Simulation summary

Formula  Symmetry  System  Functional  Remark  Result
Al(N(CH3)2)2(Me-amd) adsorbed on Al/Cu-terminated η2-CuAl(001) (axes b < c < a)  -  Me-amd: N,N'-dimethylacetamidinate  RPBE//rev-vdW-DF2  the same calculation in rev-vdW-DF2 missed its lab check  adsorption energy ΔE_ads (exothermic negative) -0.88 eV; formation energy relative to Al(s), CH₄(g), NH₃(g) and H₂(g) 7.84 eV
the reaction AlH(acac)* → AlH* + acac* on Pt(111)  -  acac: acetylacetonate  harmonic transition-state theory on r2SCAN+rVV10//rev-vdW-DF2  the same calculation in rev-vdW-DF2 missed its lab check on barriers; a pose with a barely broken bond is lower; DFT didn't follow the whole path  log10 of the forward rate constant in s⁻¹ at 200 °C -0.3; log10 of the forward rate constant in s⁻¹ at 300 °C 2.3; log10 of the forward rate constant in s⁻¹ at 400 °C 4.1
S-doped BP (F-43m, 6.7×10²⁰ cm⁻³, 1.56% of P sites substituted)  -  periodic array of neutral dopants, at the undoped r2SCAN lattice, no spin-orbit coupling  DFT (r2SCAN)  not checked against measurements  band velocity at EF normalised to the undoped value after correction for band folding by the dopant array 0.97; retained spectral weight (unfolded band, Fermi surface) 93 %; fraction of the band's weight on sulfur at the Fermi surface 3.3 %; contribution of the replaced host atom to the band at the Fermi surface before doping 1.0 %
ordered Hf₀.₅Zr₀.₅O₂  Pc  F-F pair (FO–FO), polar orthorhombic phase, Hf and Zr in alternate (001) planes, charge -1, spin 1/2, on the O site with 1 Hf and 2 Zr at a mean 2.11 Å and the O site with 1 Hf and 2 Zr at a mean 2.11 Å, about C1 symmetry, nucleus: Zr with 6 O at 2.09 to 2.55 Å and 1 F at 2.14 Å, 3.31 Å from the atom with the most spin  PBEsol on HSE06 geometries  not checked against measurements; this charge is never the stable one  quadrupolar coupling constant of ⁹¹Zr 34.6 MHz
amorphous In-Ga-Zn oxide (In:Ga:Zn = 10:1:1)  -  In atom (bonded to 5 O; 3.30 Å from the defect) at interstitial H (charge +1; as a hydroxyl; nearest metals In at 2.8 Å, In at 2.9 Å, In at 2.9 Å, In at 3.0 Å and In at 3.0 Å)  HSE06 on r2SCAN geometries  such values missed their lab check, which had only other elements; a learned potential made the glass; includes a lasting rearrangement of the glass  ¹¹⁵In quadrupolar coupling constant C_Q 223 MHz
amorphous InGaZnO4 with 6.9 OH per nm²  -  C atom (bonded to 3 H and C; one of 6 alike) of intact adsorbed SiH2(NHtBu)2, coverage 0.43 per nm²  PBEsol ΔSCF on r2SCAN+rVV10 geometries  not checked against measurements; one small patch, and a learned potential made the glass; the surface is metastable, as it has a lower form; a bond of the surface opens  core-level C 1s binding-energy shift (relative to C bonded to 3 H and C in gaseous SiH2(NHtBu)2) -0.48 eV
sublimation 1/2 In2(C12H27O4Si)2(Me)4(s) → InC14H33O4Si(g) (C12H27O4Si has SMILES CC(C)(C)O[Si]([O-])(OC(C)(C)C)OC(C)(C)C)  -  molecular crystal, space group Pnn2, 2 formula units per primitive cell, hypothetical packing copied from the Al analogue  r2SCAN-D4//rev-vdW-DF2  the same calculation in rev-vdW-DF2 missed its lab check on differences between like compounds; the real compound may be bridged, and far less volatile  static sublimation energy without vibrational contributions 156.4 kJ/mol; enthalpy of sublimation at 298 K, estimated as the static sublimation energy minus 2RT 151.5 kJ/mol
one Nb atom on free-standing single-layer 1T-PtSe₂ with one Pt atom removed  -  -  rev-vdW-DF2 on r2SCAN+rVV10 geometries  not checked against measurements; may not be converged; a trap on the path costs more to leave; from below, a trap on the path costs more to leave  penetration barrier from above, relative to the landing site 0.31 eV; activation energy for passing through the sheet from below, starting from the landing site 3.84 eV